Simulation summary

Ca3Ta2O8 (R-3m); GGA-PBEsol (remark: doubtful: the cell is unstable against strain in DFT); elastic stiffness coefficient c11: 111.3 GPa; elastic stiffness coefficient c12: 64.23 GPa; elastic stiffness coefficient c13: 83.79 GPa; elastic stiffness coefficient c33: 257.3 GPa; elastic stiffness coefficient c44: -96.58 GPa
rhombohedral Cl6PbPd (R-3m); GGA-PBEsol; elastic stiffness coefficient c11: 6.28 GPa; elastic stiffness coefficient c12: 2.91 GPa; elastic stiffness coefficient c13: 8.45 GPa; elastic stiffness coefficient c33: 62.87 GPa; elastic stiffness coefficient c44: 8.81 GPa
ScZrGe4 (F-43m); GGA-PBEsol (remark: doubtful: the cell is unstable against strain in DFT); elastic stiffness coefficient c11: 28.17 GPa; elastic stiffness coefficient c12: 114.0 GPa; elastic stiffness coefficient c44: -11.84 GPa
Pb2Hg2SeTe3 (R-3m); MACE-MPA-0 (machine-learned potential); elastic stiffness coefficient c11: 49.23 GPa; elastic stiffness coefficient c12: 42.50 GPa; elastic stiffness coefficient c13: 33.55 GPa; elastic stiffness coefficient c33: 59.66 GPa; elastic stiffness coefficient c44: 3.37 GPa
tetragonal LiNa3O2 (P-4m2); SevenNet-l3i5+D3(BJ) (machine-learned potential); elastic stiffness coefficient c11: 79.81 GPa; elastic stiffness coefficient c12: 55.64 GPa; elastic stiffness coefficient c13: 22.25 GPa; elastic stiffness coefficient c33: 112.7 GPa; elastic stiffness coefficient c44: -172.7 GPa
tetragonal CoNPdPt2 (P4/mmm); MACE-MPA-0 (machine-learned potential) (remark: doubtful: the cell is unstable against strain in DFT); elastic stiffness coefficient c11: 260.4 GPa; elastic stiffness coefficient c12: 129.6 GPa; elastic stiffness coefficient c13: 165.0 GPa; elastic stiffness coefficient c33: 286.9 GPa; elastic stiffness coefficient c44: 56.17 GPa
rhombohedral B7N3P2Sb2 (R3m); PET-MAD-S 1.6 (machine-learned potential) (remark: doubtful: the cell is unstable against strain in DFT); elastic stiffness coefficient c11: -212.5 GPa; elastic stiffness coefficient c12: 543.5 GPa; elastic stiffness coefficient c13: 107.3 GPa; elastic stiffness coefficient c33: 416.9 GPa; elastic stiffness coefficient c44: 24.61 GPa
hexagonal B8Cd3Mg (P6/mmm); MACE-MPA-0 (machine-learned potential); elastic stiffness coefficient c11: 295.9 GPa; elastic stiffness coefficient c12: 123.1 GPa; elastic stiffness coefficient c13: 68.11 GPa; elastic stiffness coefficient c33: 106.8 GPa; elastic stiffness coefficient c44: -17.00 GPa; highest phonon frequency at q = 0 for the cell used in the calculation: 632.0 cm-1
cubic AlCoNiTi (F-43m); EAM (force field); elastic stiffness coefficient c11: 107.4 GPa; elastic stiffness coefficient c12: 111.5 GPa; elastic stiffness coefficient c44: 67.28 GPa
tetragonal Au4BaInZn (I-4m2); SevenNet-l3i5 (machine-learned potential); elastic stiffness coefficient c11: 70.85 GPa; elastic stiffness coefficient c12: 71.48 GPa; elastic stiffness coefficient c13: 49.63 GPa; elastic stiffness coefficient c33: 108.5 GPa; elastic stiffness coefficient c44: 11.04 GPa
tetragonal Sc3Zn (I4/mmm); PET-OMat-S (machine-learned potential) (remark: doubtful: the cell is unstable against strain in DFT); elastic stiffness coefficient c11: 53.51 GPa; elastic stiffness coefficient c12: 74.16 GPa; elastic stiffness coefficient c13: 56.33 GPa; elastic stiffness coefficient c33: 72.56 GPa; elastic stiffness coefficient c44: 40.03 GPa
Rb3NbSe4 (I-43m); r²SCAN (remark: doubtful: the cell is unstable against strain in DFT); elastic stiffness coefficient c11: 36.02 GPa; elastic stiffness coefficient c12: 4.07 GPa; elastic stiffness coefficient c44: -4.81 GPa